First-principles data

When a 3-atom Rh cluster on the hydroxylated m-HfO2 (-111) surface, with terminal and bridging OH coverages of 2.3 and 2.3 nm⁻² (energetically preferred 3D or upright adsorption geometry) is calculated with r2SCAN+rVV10, the shortest intracluster Rh–Rh distance is 2.30 Å, the closest contact with a surface O atom is 2.16 Å, the cluster net charge from Bader analysis is 0.13 e, the net spin magnetisation of the cluster by Hirshfeld partitioning is 2.9 μB and the E_adh (vs. isolated cluster at its as-adsorbed geometry, positive if bound) is 3.77 eV.

When Rh4 adsorbed on NH2-terminated α-cristobalite SiO2(101) with 4.9 groups per nm² (energetically preferred 3D or upright adsorption geometry) is calculated with r2SCAN+rVV10 (remark: may include a change of the surface itself; the surface is metastable, as it has a lower form), the shortest intracluster Rh–Rh distance is 2.39 Å, the closest contact with a surface H atom is 2.12 Å, the cluster net charge from Bader analysis is -0.13 e, the net spin magnetisation of the cluster by Hirshfeld partitioning is 0.0 μB and the E_adh (vs. isolated cluster at its as-adsorbed geometry, positive if bound) is 2.75 eV.